Crystal; System; Method; Remark; Quadrupole coupling C_Q of ¹⁷O [MHz]
amorphous InGaZnO4 of low density (5.53 g/cm³); O atom (bonded to 1 In, 1 Ga and 1 Zn at 1.84 to 2.04 Å), defect-free, quenched sample 8; r2SCAN with semicore states; "such values missed their lab check; a learned potential made the glass"; 5.51